DFT results

## tetragonal YC₂ in I4/mmm, under uniaxial strain of -3% in the [001] direction, other dimensions fixed
PBEsol results
density of states within about 0.2 eV of the Fermi level: 0.236 states/eV per atom
mean Fermi velocity: 9.976 10⁵ m/s
Drude plasma energy (mean over directions): 7.224 eV
Drude plasma energy (in the basal plane): 6.642 eV
Drude plasma energy (along c): 8.265 eV
resistivity times mean free path, ρλ (mean over directions): 10.06 10⁻¹⁶ Ω m²

## HfTa₂C₃ in P3̄m1
LDA results
density of states within about 0.2 eV of the Fermi level: 0.269 states/eV per atom

## fcc Ca, ε_biax = -4.5% in the (001) plane, all other strains zero
PBEsol results
density of states within about 0.2 eV of the Fermi level: 1.209 states/eV per atom
mean Fermi velocity: 3.219 10⁵ m/s
Drude plasma energy (mean over directions): 3.371 eV
Drude plasma energy (in the basal plane): 3.423 eV
Drude plasma energy (along c): 3.265 eV
resistivity times mean free path, ρλ (mean over directions): 13.19 10⁻¹⁶ Ω m²

## NbGa₃ in I4/mmm
PBE results
density of states within about 0.2 eV of the Fermi level: 0.158 states/eV per atom
mean Fermi velocity: 3.512 10⁵ m/s